When monoclinic K2 Np1 S4 Tl1 (P2/m) is calculated with r2SCAN+rVV10, the ΔEf is -1.34 eV atom⁻¹. We ran DFT (r2SCAN) on YSc2Sn (Cmcm) and found that its mean Bader effective charge QB of Y is 1.55 e and its mean Bader effective charge QB of Sn is -2.40 e.